compound; space group; case; functional; remark; result; experimental value
(111) pyrochlore lanthanum hafnate surface; -; -; r2SCAN; may be polar; E_surf 1.57 J m-2; -
NaSc2ZrO2N2; #194; -; r2SCAN+rVV10; -; ΔHf -2.63 eV atom⁻¹; -
cesium tetrabromozincate (Cs2ZnBr4); #62; -; r2SCAN+rVV10; -; theoretical Eg^dir 4.49 eV; -
TiV2Pt; P42/mmc; -; r2SCAN; -; √⟨v_F²⟩ 2.67 10⁵ m/s; -
CaLa2Bi2HfO4; #38; -; r2SCAN; -; theoretical band gap 0.00 eV; -
MgAs2Te2Se2; Pnma; -; strained cells' stresses (r2SCAN+rVV10); -; longitudinal elastic modulus (AMSET input) 41 GPa; -
ZnIn7Ga2ON9; #8; -; r2SCAN; -; cell volume per atom 14.3 A^3/atom; -
PdS; P42/mmc; -; r2SCAN; -; "ρ 6.10 g/cc; cohesive energy 3.99 eV atom⁻¹; density of states at the Fermi level 0.065 per eV per atom"; "PdS (P42/m): cohesive energy 3.8 eV per atom; PdS (vysotskite, P42/m): density 6.731 g/cm³ (from unit cell)"
Ba2Sn4Te5S; P-3m1; carriers: both; a model fitted to full electron-phonon transport (PBEsol, on bands fitted to HSE06's, with spin-orbit coupling); -; "optimized power factor S²σ for electron doping (directional mean, model calibrated on full matrix elements) 6.3 μW/(cm K²); maximum p-type power factor (direction-averaged, from a model fitted to full matrix elements) 8.8 μW/(cm K²)"; -
Hf3Ti2PbB8; #187; -; r2SCAN; -; electrical resistivity of a square nanowire 8 nm wide at 300 K (r2SCAN) 27.7 uOhm cm; -
(100) Cs3Nb2SbO6F6 surface; #13; -; r2SCAN; -; E_surf 0.56 J m-2; -
LaCoTeO6; #182; -; r2SCAN, at 300 K with vibrations; -; vibrationally corrected r²SCAN volume at 300 K 13.00 A^3/atom; -
NaGa2(N3)N2; #36; -; r2SCAN; -; total magnetic moment per atom 0.00 μB per atom; -
KGa3Al2SnP6; #156; temperature: 300; Boltzmann equation in PET-MAD, on a structure that the potential relaxed and DFT didn't; -; "directionally averaged lattice contribution to the thermal conductivity at 300 K (MLFF + BTE) 13.40 W m-1 K-1; κL along the highest-κL direction (BTE, MLIP, 300 K) 18.57 W m-1 K-1; lowest directional lattice thermal conductivity at 300 K from the Boltzmann transport equation with a machine-learning interatomic potential 3.06 W m-1 K-1; MLIP-based Boltzmann-transport lattice thermal conductivity anisotropy (highest/lowest direction) at 300 K 6.07; directionally averaged lattice thermal conductivity κL of the isotopically pure crystal at 300 K from the phonon BTE with an ML potential 14.08 W m-1 K-1; mean relative phonon linewidth at 300 K (BTE, machine-learning potential) 0.55 %"; -
Tl2Sb2O(PO4)2; #4; -; r2SCAN; -; cell volume per atom 17.8 A^3/atom; -
Cs2ZnPb; #84; -; HSE06; -; "theoretical Eg^dir 0.62 eV; theoretical electronic band gap Eg with SOC included 0.48 eV; ρ 4.68 g/cc; energy above the lowest-energy combination of other phases 36 meV atom⁻¹"; -
ScAlCTe; #33; -; r2SCAN; without LO-TO splitting; highest optical phonon frequency at Γ 798 cm⁻¹; -
TbGeO3F; #36; -; r2SCAN; -; cell volume per atom 11.3 A^3/atom; -
Ni9O14; C2/m; -; r2SCAN+U; -; ΔHf -0.89 eV atom⁻¹; -
Ba5Nb2O9; #139; -; r2SCAN; -; "G 53 GPa; E 138 GPa"; -
trititanium pentoxide (Ti3O5); #12; -; r2SCAN+U; -; "theoretical Kane energy at the minimum direct band gap 0.03 eV; theoretical blueshift of the optical absorption onset from the electronic band gap 0.38 eV; birefringence Δn at 589 nm 2.102; real part of the complex refractive index at 589 nm 1.61"; Ti3O5 (anosovite, Cmcm): refractive index 2.32 (at 589 nm, greatest principal value)
Ti3BeB5; Cmcm; -; phonons alone in r2SCAN, at 300 K; -; electronic mean free path ℓ at T = 300 K calculated with r²SCAN 17.1 nm; -
HgIn2Te4; #146; temperature: 300; r2SCAN+rVV10; -; "κL along the highest-κ direction at 300 K (r2SCAN, BTE) 0.89 W m-1 K-1; average LTC at 300 K excluding isotope scattering, from r2SCAN Boltzmann transport calculations 0.83 W m-1 K-1; τ_4ph⁻¹/τ_tot⁻¹ for heat-carrying modes (r2SCAN-BTE, T = 300 K) 14.9 %; cutoff MFP giving half of the total lattice thermal conductivity at 300 K by the BTE with the r2SCAN meta-GGA 69.9 nm; r2SCAN phonon thermal conductivity in the a direction at 300 K from Boltzmann transport theory 0.81 W m-1 K-1; BTE-calculated b-direction phonon thermal conductivity κph at 300 K in r2SCAN 0.81 W m-1 K-1"; -
Cs6Cd6Te11; P1; no spin; r2SCAN+rVV10; -; ΔHf -0.86 eV atom⁻¹; -
(110) Hf6Sn2O surface; #225; -; r2SCAN; -; E_surf 1.49 J m-2; -
Ba3SnTe4; Pmm2; -; r2SCAN; -; total magnetic moment per atom 0.00 μB per atom; -
Cd2Te3O8; C2/c; -; r2SCAN; -; "ρ 5.38 g/cc; energy above the lowest-energy combination of other phases -3 meV atom⁻¹; cohesive energy 3.65 eV atom⁻¹"; -
beta-As2Te3; R-3m; -; HSE06+D3; -; ΔHf 0.05 eV atom⁻¹; As2Te3 (monoclinic, C2/m): formation enthalpy -37.7 kJ/mol, or -0.0781 eV/atom (298.15 K)
CsTlCl2; Fm-3m; -; r2SCAN; -; "ρ 5.29 g/cc; energy above the lowest-energy combination of other phases 28 meV atom⁻¹"; -
LCO (LiCoO2); #62; -; r2SCAN; -; theoretical Eg^dir 1.50 eV; -
YBiGaAlO6; P21; (001) surface; r2SCAN; -; E_surf 0.83 J m-2; -
lutetium tantalate (LuTaO4); #13; -; r2SCAN with the gap of HSE06, with independent particles; -; "largest principal refractive index in the long-wavelength limit 2.08; E0 (Wemple-DiDomenico model) 9.9 eV"; -